Simulation summary

According to DFT (r2SCAN), an In atom (bonded to 6 O; 3.93 Å from the defect) at an O vacancy holding one H (charge +1; as H on metal; the missing O was bonded to 2 In and 2 Zn; nearest metals Zn at 2.0 Å, In at 2.1 Å, Zn at 2.1 Å, In at 2.5 Å and Zn at 2.9 Å) in amorphous oxide of In and Zn in the atomic ratio 1:2 (remark: such values missed their lab check, which had only other elements; a learned potential made the glass) has an indium-115 quadrupolar coupling C_Q of 98 MHz and a quadrupolar asymmetry parameter ηQ of 0.85.
According to DFT (r2SCAN), the Be_{Al}-V_{As} complex in zinc-blende aluminum arsenide (ground-state configuration in each charge state) (remark: not checked against measurements) has a (2+/0) thermodynamic transition level above the valence band edge of 0.40 eV, a pressure coefficient of ε(+2/0) − EV of -88 meV/GPa and a pressure derivative of the (+2/0) level depth below the conduction-band minimum of 68 meV/GPa.